Simulation summary

According to r2SCAN with HSE06's shift, amorphous indium aluminum zinc oxide (Al/(In+Al+Zn) = 0.22, Zn/(In+Al+Zn) = 0.12) (remark: a learned potential made the glass) has a refractive index n at λ = 633 nm of 2.023.
At the r2SCAN with HSE06's shift level, amorphous Ge9Se61Te30 (remark: a learned potential made the glass) shows a refractive index n at λ = 1550 nm of 3.371.
According to DFT (r2SCAN), amorphous tantalum tellurium oxide (Ta/(Ta+Te) = 0.42) (remark: a learned potential made the glass) has a dielectric constant κ (static) of 20.6.
According to DFT (r2SCAN), amorphous Ge27As10Se39Te24 (remark: a learned potential made the glass) has a dielectric constant κ (static) of 12.9.
According to r2SCAN with HSE06's shift, amorphous As30Ge12S32Te26 (remark: a learned potential made the glass) has a refractive index n at λ = 1550 nm of 3.181.
According to DFT (r2SCAN), amorphous La60Zr31Si9 oxide (remark: a learned potential made the glass) has a dielectric constant κ (static) of 23.0.
According to r2SCAN+rVV10, amorphous Al70Si14Hf9La7 oxide (remark: a learned potential made the glass) has a density of 3.996 g/cm³, a Young's modulus E of 128 GPa, an average cation coordination number of 4.77, an avg. bond length of 1.895 Å and a ΔE_f of -3.28 eV/atom.
At the DFT (r2SCAN) level, amorphous tantalum titanium zirconium oxide (Ti/(Ta+Ti+Zr) = 0.23, Zr/(Ta+Ti+Zr) = 0.2) (remark: a learned potential made the glass) shows a dielectric constant κ (static) of 23.4.